{"formula": "Ag at the Σ11 (332)[1-10] symmetric tilt grain boundary in fcc Cu", "case": "substituting on the most compressed Cu site, one solute atom per 1.20 nm²", "xc": "DFT (r2SCAN)", "remark": "this method missed its lab check", "segregation energy relative to a substitutional site in bulk Cu (negative = favorable segregation) [eV]": -0.01}